{"compound": "NaIrSe2", "space_group": "R-3m", "method": "HSE06", "computed smallest direct gap [eV]": 1.928, "hole mass (harmonic mean over directions) [m_e]": 1.091}
{"compound": "Bi2O2S", "space_group": "Pnnm", "system": "+1% uniaxial strain along [001], other dimensions held", "method": "r2SCAN", "computed smallest direct gap [eV]": 1.560}